Calculated properties

At the revPBE level, monoclinic Mo3CrN4 [P2/m, monoclinic] (+3% (001) biaxial strain) (remark: doubtful) shows a computed band gap of 0.00 eV.